First-principles data

We ran r2SCAN meta-GGA on triclinic RhGe5P3 (P1, No. 1) and found that its volume is 18.6 Å³ per atom.
We ran r2SCAN meta-GGA on ReN2 (P21/c) (remark: the crystal is unstable) and found that its energy given off on taking up O2 is 7.48 eV per molecule.